Computed values

- Zn15CdS10Te6 in P3m1, mid pair: r2SCANh (remark: doubtful: it includes the strain energy of another functional's geometry) E(pair) − E(isolated defects) -0.040 eV
- La3Y6In9Bi2Te16 in P1, two widely spaced dopants: r2SCAN (remark: doubtful) E(pair) − E(isolated defects) 0.106 eV
- Ag7HgAl4 in C2/m, two widely spaced dopants: PBEsol (remark: doubtful) E(pair) − E(isolated defects) 0.052 eV
- ZrNb5Mo10 in I41/amd, two widely spaced dopants: PET-OMat-S (machine-learned potential) E(pair) − E(isolated defects) 0.033 eV
- Co7PdMn4Ga4 in Immm, close pair: PET-OMat-S (machine-learned potential) E(pair) − E(isolated defects) -0.152 eV
- Ag4Te11SI4 in P1, two widely spaced dopants: r2SCAN E(pair) − E(isolated defects) -0.039 eV
- In7GeN6As2 in Pmm2, two widely spaced dopants: r2SCAN+D3(BJ) (remark: doubtful) E(pair) − E(isolated defects) 0.242 eV
- Na2H6N4C4O5F in Cm, close pair: HSE06 (remark: doubtful: it includes the strain energy of another functional's geometry) E(pair) − E(isolated defects) -1.429 eV
- Rb6Zr3S2F16 in P1, far pair: r2SCANh (remark: doubtful: it includes the strain energy of another functional's geometry) E(pair) − E(isolated defects) -2.900 eV
- Sn2Si6C2Ge5P in Cm, mid pair: AM05 (remark: doubtful: it includes the strain energy of another functional's geometry) E(pair) − E(isolated defects) 0.000 eV
- Sc9NbGe6 in P-6, pair in the close arrangement: PET-MAD-S 1.6 (machine-learned potential) E(pair) − E(isolated defects) -0.168 eV
- Ga12Al4AsN13P2 in P3m1, two widely spaced dopants: PBEsol (remark: doubtful: the reference from which the result counts may be unsound) E(pair) − E(isolated defects) -1.452 eV
- Y4Zn2Ge2AsN7 in Pm, two widely spaced dopants: r2SCAN E(pair) − E(isolated defects) 1.170 eV
- Mg3Ti5BiO15 in P1, mid pair: r2SCAN (remark: doubtful: the cell, or its vacuum, may be too small for this result) E(pair) − E(isolated defects) -0.343 eV
- Mo3ScCo8 in P-1, middle pair: r2SCAN+rVV10 (remark: doubtful: it includes the strain energy of another functional's geometry) E(pair) − E(isolated defects) -1.478 eV
- La26As13Te11Br2 in P1, two widely spaced dopants: HSE06 (remark: doubtful: it includes the strain energy of another functional's geometry) E(pair) − E(isolated defects) 0.004 eV